At the HSE06 on r²SCAN geometries level, an O atom (bonded to 1 In, 1 Ga and 1 Zn; 3.79 Å from the defect) at an O vacancy (charge 0; the missing O was bonded to 2 In, 1 Ga and 1 Zn; nearest metals Ga at 1.4 Å, Zn at 1.6 Å, In at 2.5 Å, In at 2.9 Å and Ga at 3.1 Å) in low-density amorphous InGaZnO4 (5.53 g/cm³) (remark: such values missed their lab check; a learned potential made the glass) shows a quadrupole coupling C_Q of ¹⁷O of 6.08 MHz.

At the PBEsol level, RuAl [Pm-3m] (under uniaxial compression along [100], all other stress components relaxed) shows a true compressive stress (at 12% compressive strain) of 45.4 GPa, a true compressive stress (at 14% compressive strain) of 56.7 GPa and a true compressive stress (at 16% compressive strain) of 67.9 GPa.

According to HSE06-D3(BJ)//r²SCAN+rVV10, RuO4 adsorbed on a full inhibitor layer of pivalic acid (bound by tBuCOOH + NH2* → C5H9O2* + NH3; 3.4 per nm²) on NH2/NH-terminated amorphous Si3N4 (4.3 NH2/nm², 4.3 NH/nm²) (1.16 nm² supercell) (remark: not checked against measurements; its electronic state is in doubt; one patch of a glass that a learned potential made; the slab has a lower form) has a molecular adsorption energy (negative if bound) of -0.30 eV.

At the PBEsol + Boltzmann transport with a constant mean free path level, CaCuP [P63/mmc] (r2SCAN structure) (remark: not checked against measurements; it has a gap, or nearly one, in some functional, so may be no metal) shows a transverse orbital magnetoresistance Δρ/ρ (averaged over three axes, with field times mean free path at 100 T nm) of 2.1 %, a transverse orbital magnetoresistance Δρ/ρ (averaged over three axes, with field times mean free path at 1000 T nm) of 140 %, a longitudinal orbital magnetoresistance Δρ/ρ (averaged over three axes, with field times mean free path at 100 T nm) of 0.11 % and a longitudinal orbital magnetoresistance Δρ/ρ (averaged over three axes, with field times mean free path at 1000 T nm) of 2.4 %.

At the RPBE//r²SCAN+rVV10 level, the etch step (*Ge)(*GeH)(*Si)SiH + HF(g) → (*Ge)(*GeH)(*Si)SiF + H2(g) (HF replacing H) on Si0.5Ge0.5(100)-(2×1), with one H on each dimer atom (at a site where one Si atom starts bonded to H at 1.49, Si at 2.36, Ge at 2.40, Ge at 2.45 Å, 1.22 nm² cell) (remark: r2SCAN+rVV10 missed its lab check on barriers; one random arrangement of the alloy) shows an activation barrier (from the adsorbed state) of 1.30 eV, a transition-state energy (relative to the separated reactants) of 1.34 eV, a reverse barrier (from the adsorbed products) of 2.19 eV and an overall barrier (largest rise from any state to a later one, desorption included) of 1.34 eV.

At the scalar-relativistic r²SCAN level, an isolated pair of neutral Ga and As atoms (lowest electronic state found) shows a highest occupied orbital energy (0.6 Å apart) of -2.41 eV, a highest occupied orbital energy (0.7 Å apart) of -2.24 eV, a highest occupied orbital energy (0.8 Å apart) of -6.99 eV, a highest occupied orbital energy (0.9 Å apart) of -7.52 eV, a highest occupied orbital energy (1 Å apart) of -7.77 eV and a highest occupied orbital energy (1.1 Å apart) of -7.51 eV.

According to rev-vdW-DF2, the reaction Al(EtCp)Cl2* → AlCl2* + (EtCp)* on Al/Ir-terminated IrAl(110) (remark: this method puts whole depositions too far uphill) has a reaction energy (each species adsorbed separately) of 0.03 eV.

According to RPBE, Au self-diffusion in bulk fcc Au (remark: the same calculation in r2SCAN missed its lab check) has a migration barrier of the Au vacancy of 0.46 eV and a migration barrier of the Au self-interstitial of 0.02 eV.

According to rev-vdW-DF2, Sc(acac)3 adsorbed on Al/Sc-terminated Al3Sc(111) (acac: acetylacetonate) has a shortest bond from adsorbate Sc to surface Al of 3.10 Å, a shortest bond from adsorbate C to surface Sc of 2.43 Å, a shortest bond from adsorbate O to surface Al of 1.87 Å, a shortest bond from adsorbate C to surface Al of 2.18 Å, a shortest bond from adsorbate O to surface Sc of 2.17 Å and a longest C-C bond length within the adsorbate of 1.53 Å.

At the r²SCAN+rVV10//rev-vdW-DF2 level, SiHCl3_ads on tungsten (110) (remark: the same calculation in rev-vdW-DF2 missed its lab check on binding energies; some starts fell apart, so it may be short-lived) shows a harmonic free energy of adsorption at 10 Pa (200 °C) of 0.49 eV, a harmonic free energy of adsorption at 10 Pa (300 °C) of 0.73 eV and a harmonic free energy of adsorption at 10 Pa (400 °C) of 0.96 eV.

At the rev-vdW-DF2 on r²SCAN+rVV10 geometries level, Hf single atom + V_S(top) in free-standing 1H-MoS2 monolayer (remark: not checked against measurements; from below, a trap on the path costs more to leave) shows a barrier to pass through the sheet from where it lands (from above) of 4.99 eV and a barrier to pass through the sheet from where it lands (from below) of 1.51 eV.

According to ωB97M-V//ωB97X-D3(BJ), the gas-phase dissociative ionization e⁻ + Ir(PMe3) → Ir⁺ + PMe3 + 2 e⁻ (remark: not checked against measurements; a ground state's spin is unsure) has a thermochemical threshold energy at 0 K of 11.40 eV.